{"compound": "As₂SO₆ bilayer", "method": "r²SCAN+rVV10", "remark": "this method failed a lab check: normal stiffness", "kn [GPa/nm]": 83.6}
{"compound": "Au (110) (Fm3̄m) deposited on Cu₂ZnSiTe₄ (110) (I4̄2m), coincidence cell 3", "method": "r²SCAN+rVV10 with HSE06 band edges", "remark": "this method failed a lab check: a barrier's change between two metals on one substrate", "Schottky barrier height for electrons [eV]": 0.540, "Schottky barrier height for holes [eV]": 0.338}
{"compound": "Ar (100) (Fm3̄m) covered by NdN (100) (Fm3̄m), coincidence cell 2", "method": "r²SCAN+rVV10", "work per unit area to separate the interface into two free surfaces [J/m²]": 0.142, "minimum atom–atom distance between film and substrate [angstrom]": 3.39, "interface dipole potential [eV]": 0.633}
{"compound": "R-3 MgTiO3(10-14) on F-43m ZnTe(110)", "method": "r²SCAN+rVV10", "work per unit area to separate the interface into two free surfaces [J/m²]": 0.481, "minimum atom–atom distance between film and substrate [angstrom]": 1.99, "interface dipole potential [eV]": -0.627}
{"compound": "Co (0001) (P6₃/mmc) deposited on ScAlO₃ (110) (Pnma), coincidence cell 2", "method": "r²SCAN+rVV10 with HSE06 band edges", "remark": "this method failed a lab check: a barrier's change between two metals on one substrate", "Schottky barrier height for electrons [eV]": 2.24, "Schottky barrier height for holes [eV]": 4.29}
{"compound": "Ta2B", "space_group": "I4/mcm", "method": "r²SCAN", "net magnetic moment μ [μB per atom]": 0.00}
{"compound": "GaAs0.9375Sb0.0625/Ge on GaAs(110)", "method": "HSE06 with spin–orbit coupling", "valence band step from Ge to GaAs₀.₉₃₇₅Sb₀.₀₆₂₅ [eV]": -0.463, "calculated band gap of GaAs₀.₉₃₇₅Sb₀.₀₆₂₅ [eV]": 1.15, "calculated band gap of Ge [eV]": 0.711}
{"compound": "Sb₂TeSe₂ (0001) (R3m)/CdS (111)A (F4̄3m) heterojunction", "method": "r²SCAN+rVV10 with HSE06 band edges", "valence band step from CdS to Sb₂TeSe₂ [eV]": 0.398, "conduction band step from CdS to Sb₂TeSe₂ [eV]": -1.21}